At the PBE+U level, Ac2MnNiO6 (Fm-3m) shows a largest local moment of 2.83 μ_B, a magnetization of 0.47 T and a magnetic energy difference ΔE = E_other − EFM (lowest-energy other order) of 48 meV per magnetic atom.
According to r2SCAN+rVV10, AuBeF5 (C2/c) (remark: the magnetic order is undecided) has a largest local moment of 0.60 μ_B, a magnetization of 0.00 T, an absolute value of the spin polarization at EF of 0.0 % and a magnetic energy difference ΔE = E_other − EFM (lowest-energy other order) of 0.0 meV per magnetic atom.
According to r2SCAN+rVV10, FeTiAs (Pnma) has a largest local moment of 2.46 μ_B, a magnetization of 0.00 T, an absolute value of the spin polarization at EF of 0.0 % and a magnetic energy difference ΔE = E_other − EFM (lowest-energy other order) of -43 meV per magnetic atom.
At the r2SCAN meta-GGA level, CuEu (Pnma) shows a largest local moment of 6.86 μ_B, a magnetization of 1.73 T, an absolute value of the spin polarization at EF of 28 % and a magnetic energy difference ΔE = E_other − EFM (lowest-energy other order) of 20 meV per magnetic atom.
At the r2SCAN+U level, LiCrF4 (I41md) (remark: the magnetic order is undecided) shows a largest local moment of 2.37 μ_B, a magnetization of 0.56 T and a magnetic energy difference ΔE = E_other − EFM (lowest-energy other order) of 0.0 meV per magnetic atom.
According to r2SCAN meta-GGA, La12Mg3Ni2 (I4/mmm) has a largest local moment of 0.22 μ_B, a magnetization of 0.05 T, an absolute value of the spin polarization at EF of 6 % and a magnetic energy difference ΔE = E_other − EFM (lowest-energy other order) of 22 meV per magnetic atom.
According to r2SCAN meta-GGA, RuNa2O4 (Fd-3m) has a largest local moment of 0.78 μ_B, a magnetization of 0.00 T and a magnetic energy difference ΔE = E_other − EFM (lowest-energy other order) of -34 meV per magnetic atom.
At the r2SCAN meta-GGA level, Co3LiGe2 (P6/mmm) shows a largest local moment of 1.29 μ_B, a magnetization of 0.00 T, an absolute value of the spin polarization at EF of 0.0 % and a magnetic energy difference ΔE = E_other − EFM (lowest-energy other order) of -20 meV per magnetic atom.
According to r2SCAN meta-GGA, lithium osmate (P321) has a largest local moment of 0.93 μ_B, a magnetization of 0.00 T and a magnetic energy difference ΔE = E_other − EFM (lowest-energy other order) of -134.9 meV per magnetic atom.
At the r2SCAN meta-GGA level, Cu2EuRbSe4 (P4mm) (remark: the magnetic order is undecided) shows a largest local moment of 6.71 μ_B, a magnetization of 0.42 T, an absolute value of the spin polarization at EF of 77 % and a magnetic energy difference ΔE = E_other − EFM (lowest-energy other order) of 0.0 meV per magnetic atom.
According to DFT (PBE), KSrMn2Sb4 (P4mm) has a largest local moment of 3.68 μ_B, a magnetization of 0.00 T, an absolute value of the spin polarization at EF of 0.0 % and a magnetic energy difference ΔE = E_other − EFM (lowest-energy other order) of -326 meV per magnetic atom.
At the r2SCAN meta-GGA level, Fe2Mn4Si3 (Amm2) shows a largest local moment of 3.21 μ_B, a magnetization of 1.68 T, an absolute value of the spin polarization at EF of 61 % and a magnetic energy difference ΔE = E_other − EFM (lowest-energy other order) of 34 meV per magnetic atom.
At the r2SCAN+rVV10 level, VCrLiTe3 (R3c) shows a largest local moment of 3.43 μ_B, a magnetization of 0.52 T, an absolute value of the spin polarization at EF of 99 % and a magnetic energy difference ΔE = E_other − EFM (lowest-energy other order) of 50.4 meV per magnetic atom.
According to r2SCAN meta-GGA, Np2RbO6 (P21/m) has a largest local moment of 1.60 μ_B, a magnetization of 0.00 T and a magnetic energy difference ΔE = E_other − EFM (lowest-energy other order) of -5 meV per magnetic atom.
According to r2SCAN+U, WMnLiCl6 (P312) (remark: the magnetic order is undecided) has a largest local moment of 4.49 μ_B, a magnetization of 0.11 T and a magnetic energy difference ΔE = E_other − EFM (lowest-energy other order) of -5 meV per magnetic atom.
At the r2SCAN+U+rVV10 level, PtFe2Cl8 (C2/m) shows a largest local moment of 3.83 μ_B, a magnetization of 0.00 T and a magnetic energy difference ΔE = E_other − EFM (lowest-energy other order) of -6 meV per magnetic atom.